First-principles data

Calculations on Ra₄As₃PH₄ (space group R3m, no. 160) with PBEsol+SOC (remark: doubtful: it includes the strain energy of another functional's geometry) yield a ΔEf of -0.63 eV/atom.
With r²SCAN-L, we obtain for HfCu₃Se₂S₂ (space group Cmm2, no. 35) a ΔEf of -0.65 eV/atom.
Calculations on In₃VSe₄ (space group I-43m, no. 217) with PET-OMat-S (machine-learned potential) yield a ΔEf of -0.46 eV/atom.
Calculations on Ba₂Ag₅SbSe₅S (space group Cm, no. 8) with PBEsol yield a ΔEf of -0.69 eV/atom.
Calculations on Sn₂Ge₂SeTe₃ (space group R3m, no. 160) with HSE06 (remark: doubtful: it includes the strain energy of another functional's geometry) yield a ΔEf of -0.18 eV/atom.
With r²SCAN+D3(BJ)-ATM, we obtain for Ti₅NbCN₅ (space group P3m1, no. 156) a ΔEf of -1.72 eV/atom.
With PBEsol, we obtain for Mn₄Al₄SiGe₃ (space group I4mm, no. 107) a ΔEf of -0.26 eV/atom.
With PET-OMat-S (machine-learned potential), we obtain for LaMo5 (space group P4/mmm) a ΔEf of 0.25 eV/atom.
Calculations on Cu2HgSnS2Te2 (space group Fmm2) with LDA yield a ΔEf of -0.22 eV/atom.
With rVV10, we obtain for Mo2Al (space group I4/mmm) a ΔEf of -0.14 eV/atom.
Calculations on TiRu₅Al₄ (space group P4/mmm, no. 123) with LDA (remark: doubtful: it includes the strain energy of another functional's geometry) yield a ΔEf of -0.65 eV/atom.
With BEEF-vdW, we obtain for Ga₃InNAs₃ (space group Amm2, no. 38) a ΔEf of -0.02 eV/atom.
Calculations on RbTaF6 (space group Fm-3m) with PBEsol yield a ΔEf of -3.27 eV/atom.
With r²SCAN, we obtain for Hf₄ZnC₂P (space group P-6m2, no. 187) a ΔEf of -0.93 eV/atom.
Calculations on AgAuAlAsS₄ (space group P1, no. 1) with LDA (remark: doubtful: it includes the strain energy of another functional's geometry) yield a ΔEf of -0.38 eV/atom.
Calculations on Zr2Zn (space group C2/m) with r²SCAN yield a ΔEf of -0.20 eV/atom.